C$_{13}$H$_{14}$O$_5$ (P2$_1$) was studied in r2SCAN+rVV10, where its energy separation between the two highest valence bands equals 0.00 eV.

Within r2SCAN+rVV10, C$_{10}$H$_{12}$BrNO$_3$S (P2$_1$) is found to have an energy separation between the two highest valence bands of 0.03 eV.

Fr$_2$HF (I4$_1$/amd) was studied in r2SCAN+rVV10, where its energy separation between the two highest valence bands equals 0.00 eV.

Within r2SCAN, KSi2P3 (C2/c) is found to have an energy separation between the two highest valence bands of 0.00 eV.

C10H6N2O4S2 (P21/c) was studied in r2SCAN+rVV10, where its energy separation between the two highest valence bands equals 0.00 eV.

Within r2SCAN, Ba$_3$MgSb$_2$O$_9$ (P-3m1) is found to have an energy separation between the two highest valence bands of 0.00 eV.

Within r2SCAN, CuAlW2O8 (P2/c) is found to have an energy separation between the two highest valence bands of 0.29 eV.

VO(PO$_4$) (P4/n) was studied in r2SCAN+rVV10, where its energy separation between the two highest valence bands equals 0.00 eV.

Within r2SCAN+rVV10, TlGeI$_3$ (Pnma) is found to have an energy separation between the two highest valence bands of 0.02 eV.

Within r2SCAN, KTeOF$_3$ (P2$_1$) is found to have an energy separation between the two highest valence bands of 0.00 eV.

Within r2SCAN, Cs4RbK3F8 (R-3m) is found to have an energy separation between the two highest valence bands of 0.01 eV.

C7H5NO4 (P-1) was studied in r2SCAN+rVV10, where its energy separation between the two highest valence bands equals 0.02 eV.

Tl$_3$PmBi$_2$S$_6$ (C2/m) was studied in r2SCAN+rVV10, where its energy separation between the two highest valence bands equals 0.62 eV.

Mg(HSeO3)2 (P21/c) was studied in r2SCAN, where its energy separation between the two highest valence bands equals 0.00 eV.

Within r2SCAN+rVV10, Pb6SeS5 (C2/m) is found to have an energy separation between the two highest valence bands of 0.50 eV.

Within r2SCAN, KTaMoO6 (P3) is found to have an energy separation between the two highest valence bands of 0.01 eV.

Within r2SCAN+rVV10, Er$_2$GeCl$_2$ (P-3m1) is found to have an energy separation between the two highest valence bands of 0.00 eV.

Within r2SCAN, AgInHfS$_4$ (Imma) is found to have an energy separation between the two highest valence bands of 0.00 eV.

Within r2SCAN, Zn$_3$Sb$_4$O$_6$F$_6$ (I-43m) is found to have an energy separation between the two highest valence bands of 0.00 eV.

CsK$_2$Ho(PO$_4$)$_2$ (P-3m1) was studied in r2SCAN, where its energy separation between the two highest valence bands equals 0.00 eV.

Sr5Se7 (P-1) was studied in r2SCAN+rVV10, where its energy separation between the two highest valence bands equals 0.11 eV.

LaAuTeS (Pbcm) was studied in r2SCAN+rVV10, where its energy separation between the two highest valence bands equals 0.14 eV.

Within r2SCAN, Sr2ZnMoO6 (P21/c) is found to have an energy separation between the two highest valence bands of 0.00 eV.

Within r2SCAN, Rb3TcN3 (P21/c) is found to have an energy separation between the two highest valence bands of 0.00 eV.

Within r2SCAN, Dy$_3$CuSnS$_7$ (P6$_3$) is found to have an energy separation between the two highest valence bands of 0.00 eV.

LaAuO (P4/nmm) was studied in r2SCAN, where its energy separation between the two highest valence bands equals 2.10 eV.

Within r2SCAN, Na$_2$Mg(SeO$_4$)$_2$·2H$_2$O (P-1) is found to have an energy separation between the two highest valence bands of 0.00 eV.

Ca$_4$Ta$_2$O$_9$ (P2$_1$/c) was studied in r2SCAN, where its energy separation between the two highest valence bands equals 0.00 eV.

DyAsTe (Pnma) was studied in r2SCAN, where its energy separation between the two highest valence bands equals 0.00 eV.

K$_2$VO$_2$F$_3$ (Pnma) was studied in r2SCAN, where its energy separation between the two highest valence bands equals 0.00 eV.

Within r2SCAN+rVV10, K$_2$Tl$_3$GaBr$_6$ (C2/m) is found to have an energy separation between the two highest valence bands of 0.72 eV.

ordered HfSe$_{0.5}$S$_{1.5}$ (P-3m1) was studied in r2SCAN+rVV10, where its energy separation between the two highest valence bands equals 0.00 eV.